alpha-quartz SiO2 [P3_221, #154], Pt interstitial (Pt_i), +1 charge state, S = 1/2, symmetry close to C2 by DD-PBE0 on HSE06 geometries -> total spin population on the O atoms 0.19 electrons, total spin population on the Pt atoms 0.81 electrons, total spin population on the Si atoms 0.00 electrons
H loss from cyclo[CCCH2CH2CCHCH2CH]* to the surface, giving cyclo[CCCH2CH2CCCH2CH]* + H*, on Ir(111) by RPBE//rev-vdW-DF2 -> ETS − EIS, with the adsorbed reactant as initial state 0.74 eV
free-standing (0001) film of 4 cation layers cut from hexagonal (P-3m1) La2O3, 3.9 x 3.9 x 6.1 Å reference cell for hkl, uncovered surfaces by r²SCAN+rVV10 (remark: not checked against measurements) -> surface energy γ (mean of both faces) 0.97 J/m^2, energy relative to the bulk hexagonal (P-3m1) phase 405.8 meV per cation, absolute vacuum-level difference between the two surfaces 0.00 eV
vapor-phase conversion of MoF6 and BH3 into MoHF5 and BH2F by exchange of ligands by transition-state theory with Eckart tunneling on r²SCAN-D4//ωB97X-D3(BJ) (remark: not checked against measurements) -> decadic logarithm of the reaction rate constant in cm³ per molecule per second at 100 °C in the high-pressure limit -14.9, decadic logarithm of the reaction rate constant in cm³ per molecule per second at 200 °C in the high-pressure limit -14.3, decadic logarithm of the reaction rate constant in cm³ per molecule per second at 300 °C in the high-pressure limit -14.0, decadic logarithm of the reaction rate constant in cm³ per molecule per second at 400 °C in the high-pressure limit -13.7
gas-phase reaction HfCp2Cl2 + cyclo[NHSiH2NHSiH2] → Hf(cyclo[NSiH2NHSiH2])Cp2Cl + HCl, second reactant: a molecular model of a silazane ring of two Si; surface modeled: silicon nitride by ωB97M-V//ωB97X-D3(BJ) -> quantum tunnelling correction factor at 100 °C from the Eckart model for the highest transition state 1, quantum tunnelling correction factor at 200 °C from the Eckart model for the highest transition state 1, quantum tunnelling correction factor at 300 °C from the Eckart model for the highest transition state 1, quantum tunnelling correction factor at 400 °C from the Eckart model for the highest transition state 1
surface reaction Ta(NH3)F4(a) → Ta(NH3)F3(a) + F(a) on the N termination of ε-TaN(10-11) by harmonic transition-state theory on rev-vdW-DF2 (remark: this method missed its lab check on barriers; the barrier may be too low, as DFT didn't follow the whole path) -> log₁₀ of the forward rate constant kf (s⁻¹) at 200 °C 10.4, log₁₀ of the forward rate constant kf (s⁻¹) at 300 °C 10.8, log₁₀ of the forward rate constant kf (s⁻¹) at 400 °C 11.1, log10 of the reverse rate coefficient in s⁻¹ per surface site at 300 °C, for unit coverages of the reacting species 6.1
carbon occupying one selenium site in a single layer of 2H-WSe2 in vacuum with both in-plane lattice constants reduced by 2% by HSE (remark: such sites, shapes and spins missed their lab check) -> net spin magnetic moment (q = -2) 0.0 μB, nearest-neighbor C–W distance in charge state -2 2.00 angstrom, Bader charge of the C atom in charge state -2 -1.21 e
Ni_3 cluster on the clean AlN(10-10) surface, lowest-lying isomer found, unreacted with the support by GGA-PBEsol (remark: the same calculation in r2SCAN+rVV10 missed its lab check; a cluster changed between flat and heaped in this method; the heaped form may be barely stable, or a saddle) -> Eb = [n E_adatom/slab − E_cluster/slab − (n − 1) E_slab]/n 0.76 eV, ΔE for detaching one adatom to infinite separation on the surface 1.18 eV, E_form per atom (vs. bulk metal) 1.36 eV, binding energy per atom relative to free atoms (positive = bound) 4.10 eV